Computed values

Within HSE06 ΔSCF on r2SCAN geometries, Mg on In's site next to O on P's site in zinc-blende InP (F-43m) (charge 0, atom: P with 3 In at 2.53 to 2.56 Å and 1 Mg at 2.57 Å, 2.6 Å from the defect) (remark: such values missed their lab check, which had only other elements; one k-point can split like atoms by about 0.3 eV) is found to have an EB(P 2p) − EB(P 2p, perfect crystal) of -0.38 eV.